Task: estimate the DFT (PBEsol) result for Sn2YCa (P4/mmm).
Answer: elastic modulus C33 102.9 GPa, elastic modulus C44 31.54 GPa and Poisson's ratio from the Hill-averaged bulk and shear moduli 0.285

Q: What does DFT (PBEsol) give for Eu substituting for K in KNbO3 (P4mm) (25% Eu) (remark: doubtful)?
A: The cell spin magnetic moment is 6.699 Bohr magnetons and the largest single-site spin moment (m_max) is 6.663 Bohr magnetons.

Task: estimate the GW (G₀W₀@r²SCAN) result for pyrite-type GeN2 (Pa-3).
Answer: computed largest Eg near the Fermi energy 4.004 eV and computed energy of the lowest unoccupied state relative to the highest occupied state 4.004 eV

Q: What does r²SCAN-L give for rock-salt gallium telluride?
A: The DOS near EF (about ±0.4 eV) is 0.406 states/eV per atom.

Task: estimate the AM05 result for a neutral Zn vacancy (site 1 of 3) in CdZnSe2 (C2) (36-atom cell, from the pure elements) (remark: doubtful: it includes the strain energy of another functional's geometry).
Answer: ΔEf 3.22 eV

Q: What does PBEsol+DMFT give for Cu2Te2O5Cl2 (P-4) (remark: not the ground state)?
A: The largest local d moment surviving at long times in the paramagnet is 0.846 Bohr magnetons and the largest equal-time local magnetic moment of any d shell is 0.932 Bohr magnetons.

Q: What does AM05 give for titanium trialuminide (R-3m)?
A: The DOS near EF (about ±0.4 eV) is 0.567 states/eV per atom.

Q: What does r²SCAN+D3(BJ) give for BiSrAsS6 (P312)?
A: The E_form is -0.44 eV/atom.

Task: estimate the BEEF-vdW result for a neutral Se vacancy (site 2 of 2) in Pb6S2Se3Te (P-1) (36-atom cell, from the pure elements) (remark: doubtful: it includes the strain energy of another functional's geometry).
Answer: ΔEf 2.14 eV

Task: estimate the BEEF-vdW result for Ti2Si (I4/mcm).
Answer: DOS near EF (about ±0.4 eV) 0.684 states/eV per atom

Task: estimate the DFT-LDA result for Pd3Mg2Sb (P-3m1) (remark: doubtful: it includes the strain energy of another functional's geometry).
Answer: E_form -0.65 eV/atom

Q: What does r2SCAN meta-GGA give for a neutral B vacancy (6-fold site) in IrB3 (P63/mmc) (32-atom cell)?
A: The DOS near EF (about ±0.4 eV) is 0.347 states/eV per atom.

Task: estimate the r²SCAN+SOC result for Zn6Rh3Ta2Hf (Cmm2).
Answer: E_form -0.33 eV/atom

Q: What does HSE06 hybrid DFT give for the neutral Se self-interstitial in MoTiW2Se8 (Pmm2) (24-atom cell, from the pure elements) (remark: doubtful: it includes the strain energy of another functional's geometry)?
A: The ΔEf is 3.03 eV.

Q: What does r2SCAN meta-GGA give for Sn4Ir3RhCa2 (C222)?
A: The DOS near EF (about ±0.4 eV) is 0.471 states/eV per atom.

Task: estimate the r2SCAN meta-GGA result for Mg at the Ca position (next to 12 Au and 2 Ca) in BiAu3Ca2 (P6/mmm) (1 in 12).
Answer: ΔE_sub 1.80 eV

Task: estimate the DFT (PBEsol) result for the (101) WTi4Ge3 surface (I4/mcm) (9.0 Å film).
Answer: surface energy per unit area 2.12 J/m2

Task: estimate the OFR2 result for As substituting for Nb in cubic perovskite BaNbO3 (Pm-3m) (1 in 7).
Answer: DOS near EF (about ±0.4 eV) 0.213 states/eV per atom

Task: estimate the HSE06 hybrid DFT result for the (100) MgLiBN2 surface (I-4m2) (3.8 Å film).
Answer: computed min. direct gap 3.798 eV

Q: What does r2SCAN meta-GGA give for a neutral Ge vacancy (site 3 of 6) in ordered Ge0.75Si0.25 (P-1) (32-atom cell)?
A: The computed energy of the lowest unoccupied state relative to the highest occupied state is 0.000 eV.

Task: estimate the DFT (PBEsol) result for BiSnCs (P63mc) (remark: without LO-TO splitting).
Answer: top zone-centre optical mode 145 cm⁻¹

Q: What does r2SCAN meta-GGA give for Sn at the Ge position (6-fold site) in orthorhombic CaGe2O5 (1 in 8)?
A: The lattice parameter a is 7.354 Å, the lattice parameter b is 8.356 Å, the c is 5.809 Å, the average distance from the dopant site to its 6 nearest neighbors is 2.036 Å and the volumetric strain based on volume per atom is 2.829 %.

Task: estimate the HSE06 hybrid DFT result for Bi at the Mg position in MgBaH4 (Cmcm) (1 in 8).
Answer: computed energy of the lowest unoccupied state relative to the highest occupied state 0.882 eV, cell spin magnetic moment 1 Bohr magnetons and largest single-site spin moment (m_max) 0.092 Bohr magnetons

Q: What does r2SCAN meta-GGA give for ordered Ta1.5Nb1.5Mo (R-3m)?
A: The E_form is -0.04 eV/atom.

Q: What does DD-r²SCANH give for BaP3 (C2/m)?
A: The computed largest Eg near the Fermi energy is 1.343 eV and the computed energy of the lowest unoccupied state relative to the highest occupied state is 1.343 eV.

Task: estimate the PET-OMat-S (machine-learned potential) result for the (11-20) SnPb2STe2 surface (P3m1) (4.4 Å film).
Answer: surface energy per unit area 0.14 J/m2

Task: estimate the PBEsol+DMFT result for Ni3PtCo4 (R3m).
Answer: largest local d moment surviving at long times in the paramagnet 1.193 Bohr magnetons and largest equal-time local magnetic moment of any d shell 1.743 Bohr magnetons

Q: What does DFT (PBEsol) give for neutral Al on the Y site in AlCoY3S7 (P63) (24-atom cell)?
A: The cell spin magnetic moment is 2 Bohr magnetons and the largest single-site spin moment (m_max) is 1.139 Bohr magnetons.

Q: What does MACE-MPA-0 (machine-learned potential) give for a neutral Sr vacancy (14-fold site) in Ag2Sr3 (R-3) (30-atom cell, Ag-rich)?
A: The ΔEf is 0.50 eV.

Q: What does DFT (PBEsol) give for Cs at the Ba position in Cr2Ba3S6 (R-3c) (1 in 12) (remark: not the ground state)?
A: The cell spin magnetic moment is 23 Bohr magnetons and the largest single-site spin moment (m_max) is 2.711 Bohr magnetons.

Q: What does HSE03 give for the (010) Al2GaRu3 surface (Cmmm) (6.3 Å film)?
A: The E_vac − EF is 4.90 eV.

Q: What does r2SCAN meta-GGA give for the (010) surface of GaAlBAs3 (Imm2) (11.3 Å film)?
A: The electron affinity χ is 4.53 eV.